DFT results

Formula  Symmetry  System  Functional  Remark  Average volume per atom [Å3/atom]
CsCdTlCl6  P312  +0.75% biaxial strain in the (0001) plane  r2SCAN  -  35.1
BeCdPb2P4  I-4  -  r2SCAN  -  23.8
HfZnO3  #38  -  PBEsol  -  16.8
CrK2H5  #123  -  HSE06  not the ground state  16.2
Al4ZnCu  #141  -  PBEsol  -  16.4
CdMgSe2  #115  -  r2SCAN  -  27.5
Rh5Ni  P4/mmm  -  r2SCAN-L  -  13.5
TlAg2PBr6  #148  -  AM05  -  31.4